Simulation summary

ordered In$_{0.5}$Al$_{0.5}$As$_{0.5}$Sb$_{0.5}$ in R3m | DFT-PBE | density of states within about 0.2 eV of the Fermi level: 0.047 states/eV per atom
Fe-Ga-Sn compound Fe$_{6}$GaSn in P$\bar{6}$m2, spins ferromagnetic | DFT-PBEsol | density of states within about 0.2 eV of the Fermi level: 0.556 states/eV per atom | spin polarisation near the Fermi level: -25.45 % | largest spin moment on one atom: 2.164 μB
NbReS2Se2 in P-6m2 | DFT (LDA) | density of states within about 0.2 eV of the Fermi level: 0.705 states/eV per atom
NbWSSe$_{3}$ in P3m1, +1% biaxial strain in the (0001) plane | optB86b-vdW | density of states within about 0.2 eV of the Fermi level: 0.495 states/eV per atom
titanium niobium nitride (Ti$_{2}$NbN$_{3}$) in I4/mmm, +1.2% biaxial strain in the (001) plane | optB88-vdW | density of states within about 0.2 eV of the Fermi level: 0.442 states/eV per atom
V-Co-Cu compound V$_{2}$Co$_{3}$Cu$_{3}$ in C2/m | DFT (LDA) | density of states within about 0.2 eV of the Fermi level: 0.640 states/eV per atom
Mn-Fe-Co compound MnFeCo$_{2}$ in P4mm, +1% uniaxial strain along [100], other dimensions held | WC (remark: doubtful) | density of states within about 0.2 eV of the Fermi level: 1.358 states/eV per atom | mean Fermi velocity: 2.621 10⁵ m/s | spin polarisation near the Fermi level: -18.50 % | largest spin moment on one atom: 1.910 μB | energy relative to the unstrained cell: 1.090 meV/atom | uniaxial stress, positive in tension: 3.974 GPa
L10 PtZn in P4/mmm | DFT-PBE | density of states within about 0.2 eV of the Fermi level: 0.222 states/eV per atom | mean Fermi velocity: 11.04 10⁵ m/s
ordered Zr$_{0.5}$Ti$_{0.5}$SSe in Pm, +2.4% biaxial strain in the (100) plane | DFT-PBEsol (remark: doubtful) | density of states within about 0.2 eV of the Fermi level: 0.114 states/eV per atom
Rh-Pt compound RhPt in R$\bar{3}$m, +1.6% biaxial strain in the (0001) plane, other dimensions held | DFT (LDA) | density of states within about 0.2 eV of the Fermi level: 1.723 states/eV per atom | mean Fermi velocity: 4.184 10⁵ m/s
vanadium zirconium nitride (VZr$_{2}$N$_{3}$) in P$\bar{3}$m1 | DFT-PBE (remark: doubtful) | density of states within about 0.2 eV of the Fermi level: 0.526 states/eV per atom
WP in P63/mmc | DFT (r2SCAN) | density of states within about 0.2 eV of the Fermi level: 0.355 states/eV per atom | mean Fermi velocity: 7.144 10⁵ m/s
shandite-type Ni$_{3}$Pb$_{2}$Se$_{2}$ in R$\bar{3}$m | DFT (r2SCAN) | density of states within about 0.2 eV of the Fermi level: 0.494 states/eV per atom
tetragonal BaNi$_{2}$As$_{2}$ in I4/mmm, +2.4% uniaxial strain along [110] | DFT-PBEsol | density of states within about 0.2 eV of the Fermi level: 0.735 states/eV per atom | energy relative to the unstrained cell: 1.510 meV/atom | uniaxial stress, positive in tension: 1.176 GPa
tungsten ruthenium oxide (WRuO$_{4}$) in Cmmm, -2.25% biaxial strain in the (100) plane | DFT-PBE | density of states within about 0.2 eV of the Fermi level: 0.461 states/eV per atom | energy relative to the unstrained cell: 22.75 meV/atom | mean in-plane stress, positive in tension: -15.01 GPa
RuPtPdNi in Pmmm | DFT-PBEsol | density of states within about 0.2 eV of the Fermi level: 1.505 states/eV per atom | mean Fermi velocity: 2.856 10⁵ m/s
ordered NiGe$_{0.5}$Si$_{0.5}$ in Pmm2, +2% uniaxial strain along [100] | DFT (r2SCAN) | density of states within about 0.2 eV of the Fermi level: 0.288 states/eV per atom | mean Fermi velocity: 6.192 10⁵ m/s
Hf3TaS6Se2, sheet, +3% biaxial strain in its plane | DFT-PBEsol | density of states within about 0.2 eV of the Fermi level: 0.342 states/eV per atom | energy relative to the unstrained cell: 18.29 meV/atom | mean in-plane stress, positive in tension: 2.619 N/m
ordered Hf$_{0.5}$Ti$_{0.5}$N in P$\bar{3}$m1, on the lattice of HfMoN2 | DFT (r2SCAN) | density of states within about 0.2 eV of the Fermi level: 0.522 states/eV per atom | mean Fermi velocity: 4.148 10⁵ m/s
Ti2Ag in I4/mmm, on the lattice of Zr2Ag | DFT-PBE (remark: doubtful) | density of states within about 0.2 eV of the Fermi level: 0.672 states/eV per atom
B2 titanium aluminide | WC | density of states within about 0.2 eV of the Fermi level: 1.207 states/eV per atom | mean Fermi velocity: 2.573 10⁵ m/s
BaSrRu2O6 in Amm2, +0.8% uniaxial strain along [100] | DFT-PBEsol | density of states within about 0.2 eV of the Fermi level: 0.650 states/eV per atom | energy relative to the unstrained cell: 0.572 meV/atom | uniaxial stress, positive in tension: 2.040 GPa
Mn-Fe-Ni compound MnFeNi in P3m1, +5.4% shear strain between [0001] and [1-100] | vdW-DF-cx | density of states within about 0.2 eV of the Fermi level: 1.309 states/eV per atom | mean Fermi velocity: 2.754 10⁵ m/s
W-Rh-Pt compound W$_{6}$RhPt in P4/mmm, +2% biaxial strain in the (001) plane | DFT (r2SCAN) | density of states within about 0.2 eV of the Fermi level: 0.871 states/eV per atom | energy relative to the unstrained cell: 9.064 meV/atom | mean in-plane stress, positive in tension: 4.041 GPa
silver arsenide in Pmm2, +2% biaxial strain in the (001) plane, other dimensions held | optB86b-vdW | density of states within about 0.2 eV of the Fermi level: 0.322 states/eV per atom | mean Fermi velocity: 7.015 10⁵ m/s | energy relative to the unstrained cell: 8.785 meV/atom | mean in-plane stress, positive in tension: 3.747 GPa
InGaPSb in Pm, +1.5% biaxial strain in the (001) plane | LAK | density of states within about 0.2 eV of the Fermi level: 0.034 states/eV per atom
MoCoSi in F-43m | DFT (LDA) (remark: doubtful: the smearing may have much effect on the result) | density of states within about 0.2 eV of the Fermi level: 1.544 states/eV per atom | largest spin moment on one atom: 0.000 μB
NbWS$_{2}$Se$_{2}$, atomically thin sheet | DFT-PBE | density of states within about 0.2 eV of the Fermi level: 0.517 states/eV per atom
tantalum molybdenum sulfide (TaMoS$_{4}$) in P$\bar{6}$m2, -3.6% biaxial strain in the (0001) plane, other dimensions held | PBE+D3(BJ) | density of states within about 0.2 eV of the Fermi level: 0.387 states/eV per atom | energy relative to the unstrained cell: 44.35 meV/atom | mean in-plane stress, positive in tension: -11.37 GPa
Mg2CeLa in Fm-3m, -1% biaxial strain in the (001) plane | r2SCAN+rVV10 | density of states within about 0.2 eV of the Fermi level: 1.739 states/eV per atom | mean Fermi velocity: 1.522 10⁵ m/s | spin polarisation near the Fermi level: 46.35 % | largest spin moment on one atom: 0.946 μB
tantalum niobium vanadium nitride (TaNb$_{3}$VN$_{5}$) in R3m, at 6 GPa | optB88-vdW | density of states within about 0.2 eV of the Fermi level: 0.560 states/eV per atom
molybdenum rhenium sulfide (MoReS$_{4}$) in P$\bar{6}$m2 | DFT (LDA) | density of states within about 0.2 eV of the Fermi level: 0.613 states/eV per atom | largest spin moment on one atom: 0.002 μB